compound & symmetry & system & theory & result \\
\hline
NaHCN2 & Pbcm & Ga substituting for C, 1 in 8 & HSE06 & lattice constant a 3.609 Å; lattice constant b 10.74 Å; lattice constant c 6.467 Å; mean distance from the doped site to its 2 nearest neighbours 1.744 Å; change in volume per atom 4.167 % \\
LuB2C & Pbam & N substituting for C, 1 in 8 & r2SCAN & lattice constant a 6.662 Å; lattice constant b 6.723 Å; lattice constant c 3.592 Å; mean distance from the doped site to its 3 nearest neighbours 1.586 Å; change in volume per atom -0.254 % \\